Computed values

[r2SCAN] Ni2Pt7 (Fmmm) (remark: doubtful: the result may have an error that comes from the set-up or the analysis): G_Hill = 60.91 GPa, aggregate Young's modulus Y (VRH) = 169.1 GPa
[r2SCAN] HfSeH2 (R3m): G_Hill = 75.78 GPa, aggregate Young's modulus Y (VRH) = 186.0 GPa, C11 = 242.9 GPa, C12 = 71.20 GPa, C13 = 39.09 GPa